At the r2SCAN+rVV10 level, a free-standing (011) film of 12 cation layers cut from polar orthorhombic (Pca21) Hf0.5Zr0.5O2 (polar axis c, Hf and Zr in alternate planes, bare) (remark: not checked against measurements; it may have no barrier to the lower form; only metastable) shows a polar displacement in the film's middle as a share of the bulk's (along the bulk's direction) of 66 %, a polar displacement of the cations relative to the anions in the film's middle (in-plane magnitude) of 0.195 Å and a polar displacement of the cations relative to the anions in the film's middle (toward the positive face) of 0.073 Å.